Computed values

Task: estimate the r2SCAN meta-GGA result for Ag6Zn5Al (No. 65).
Answer: plasma frequency 8.26 eV, rms Fermi velocity ⟨v_F²⟩^(1/2) 13.6 ×10⁵ m/s, electrical resistivity times electron MFP 10.1 ×10⁻¹⁶ Ω m², minimum unscreened plasma frequency 8.11 eV, ħω_p (max) 8.53 eV and product of resistivity and electron mean free path along the most favourable axis 9.45 ×10⁻¹⁶ Ω m²